Q: What does transition-state theory on r2SCAN+rVV10 (no better than guessing on published processes) give for the initial uptake of bis(cyclopentadienyl)ruthenium with no inhibitor on bare Co(0001) versus amorphous SiO2 with 4.1 OH per nm² (precursor at 10 Pa) (remark: this method missed its lab check on sticking probabilities; first steps on ideal surfaces, not a film's selectivity; one patch of a glass that a learned potential made; the slab has a lower form; this approach missed its lab check on selectivity; uptake on Co(0001) may be too high)?
A: The log10 of the uptake rate on Co(0001) over that on SiO2 (150 °C) is 18.2, the log10 of the uptake rate on Co(0001) over that on SiO2 (250 °C) is 14.6 and the log10 of the uptake rate on Co(0001) over that on SiO2 (350 °C) is 12.2.